At the r2SCAN+rVV10 level, Cs2CdTiS4 (space group Fddd) shows an energy separation ΔE to the next valence band of 0.15 eV.